gaseous As(SH), name: (sulfanyl)arsenic / PBE0-D3(BJ)//ωB97X-D3(BJ) (remark: the singlet is spin-contaminated, so the true gap is probably about twice this) / electronic energy difference (singlet minus triplet) 0.20 eV
gaseous Mo(NtBu)F2, name: (tert-butylimido)difluoromolybdenum / r²SCAN-D4//ωB97X-D3(BJ) (remark: the singlet is spin-contaminated, so the true gap may differ much) / electronic energy difference (singlet minus triplet) 0.13 eV
gaseous ReI5, name: rhenium pentaiodide / B2GP-PLYP-D3(BJ)//ωB97X-D3(BJ) (remark: the singlet is spin-contaminated, so the true gap is probably about twice this) / electronic energy difference (singlet minus triplet) 0.20 eV
gaseous ZrMe⁻, triplet, anion of: methylzirconium / B2GP-PLYP-D3(BJ)//ωB97X-D3(BJ) (remark: the singlet is spin-contaminated, so the true gap is probably about twice this; spin-contaminated) / electronic energy difference (singlet minus triplet) 0.27 eV
gaseous MoH2Cl3⁺, triplet, rearranged, cation of: trichlorodihydridomolybdenum / r²SCAN-D4//ωB97X-D3(BJ) (remark: the singlet is spin-contaminated, so the true gap is probably about twice this) / electronic energy difference (singlet minus triplet) 0.29 eV
gaseous RhF2⁻, triplet, anion of: rhodium difluoride / ωB97M-V//ωB97X-D3(BJ) (remark: the singlet is spin-contaminated, so the true gap is probably about twice this) / electronic energy difference (singlet minus triplet) 0.43 eV
gaseous IrCl(OH)⁻, triplet, anion of: chloro(hydroxo)iridium / r²SCAN-D4//ωB97X-D3(BJ) (remark: the singlet is spin-contaminated, so the true gap is probably about twice this) / electronic energy difference (singlet minus triplet) 0.34 eV
gaseous ZrMeCl, name: chloro(methyl)zirconium / r²SCAN-D4//ωB97X-D3(BJ) (remark: the singlet is spin-contaminated, so the true gap may differ much; a ground state's spin is unsure) / electronic energy difference (singlet minus triplet) 0.12 eV
gaseous MoCpCl, name: chloro(cyclopentadienyl)molybdenum / r²SCAN-D4//ωB97X-D3(BJ) (remark: the singlet is spin-contaminated, so the true gap is probably about twice this) / electronic energy difference (singlet minus triplet) 0.25 eV
gaseous OsMe2, name: dimethylosmium / B2GP-PLYP-D3(BJ)//ωB97X-D3(BJ) (remark: the singlet is spin-contaminated, so the true gap is probably about twice this) / electronic energy difference (singlet minus triplet) 0.42 eV
gaseous Co(SiH3)(CO)2, name: dicarbonyl(silyl)cobalt / r²SCAN-D4//ωB97X-D3(BJ) (remark: a ground state's spin is unsure) / electronic energy difference (singlet minus triplet) -0.22 eV
gaseous TiCpMe2⁻, triplet, anion of: (cyclopentadienyl)dimethyltitanium / r²SCAN-D4//ωB97X-D3(BJ) (remark: the singlet is spin-contaminated, so the true gap is probably about twice this) / electronic energy difference (singlet minus triplet) 0.23 eV
gaseous Ni(O)H⁺, triplet, rearranged, cation of: hydridooxonickel / B2GP-PLYP-D3(BJ)//ωB97X-D3(BJ) (remark: the singlet is spin-contaminated, so the true gap is probably about twice this) / electronic energy difference (singlet minus triplet) 0.51 eV
gaseous PdOBr⁻, triplet, anion of: bromooxopalladium / r²SCAN-D4//ωB97X-D3(BJ) (remark: the singlet is spin-contaminated, so the true gap is probably about twice this) / electronic energy difference (singlet minus triplet) 0.61 eV
gaseous In(NMe3)⁻, triplet, anion of: (trimethylamine)indium / ωB97M-V//ωB97X-D3(BJ) (remark: the singlet is spin-contaminated, so the true gap is probably about twice this; more diffuse functions might bind the anion more; the ion is at best metastable) / electronic energy difference (singlet minus triplet) 0.11 eV
gaseous WH2F2, name: difluorodihydridotungsten / PBE0-D3(BJ)//ωB97X-D3(BJ) (remark: the singlet is spin-contaminated, so the true gap may differ much; a ground state's spin is unsure) / electronic energy difference (singlet minus triplet) 0.07 eV
gaseous HO2⁺, triplet, cation of: hydroperoxyl radical / PBE0-D3(BJ)//ωB97X-D3(BJ) (remark: the singlet is spin-contaminated, so the true gap may differ much) / electronic energy difference (singlet minus triplet) 0.26 eV
gaseous MoOF⁻, triplet, anion of: fluorooxomolybdenum / PBE0-D3(BJ)//ωB97X-D3(BJ) (remark: the singlet is spin-contaminated, so the true gap is probably about twice this) / electronic energy difference (singlet minus triplet) 0.28 eV
gaseous VCl2⁺, triplet, cation of: vanadium dichloride / r²SCAN-D4//ωB97X-D3(BJ) (remark: the singlet is spin-contaminated, so the true gap is probably about twice this) / electronic energy difference (singlet minus triplet) 0.31 eV
gaseous MoCl4(NCMe), name: (acetonitrile)tetrachloromolybdenum / B2GP-PLYP-D3(BJ)//ωB97X-D3(BJ) (remark: the singlet is spin-contaminated, so the true gap is probably about twice this) / electronic energy difference (singlet minus triplet) 0.35 eV
gaseous TaHF2, name: difluorohydridotantalum / r²SCAN-D4//ωB97X-D3(BJ) (remark: the singlet is spin-contaminated, so the true gap may differ much; a ground state's spin is unsure) / electronic energy difference (singlet minus triplet) 0.09 eV
gaseous RhI, name: rhodium monoiodide / r²SCAN-D4//ωB97X-D3(BJ) (remark: the singlet is spin-contaminated, so the true gap is probably about twice this) / electronic energy difference (singlet minus triplet) 0.40 eV
gaseous TaCl(OH)⁻, triplet, anion of: chloro(hydroxo)tantalum / ωB97M-V//ωB97X-D3(BJ) (remark: the singlet is spin-contaminated, so the true gap is probably about twice this; a ground state's spin is unsure) / electronic energy difference (singlet minus triplet) 0.32 eV
gaseous GaO2⁺, triplet, cation of: gallium dioxide / ωB97M-V//ωB97X-D3(BJ) (remark: the singlet is spin-contaminated, so the true gap is probably about twice this; a ground state's spin is unsure) / electronic energy difference (singlet minus triplet) 0.00 eV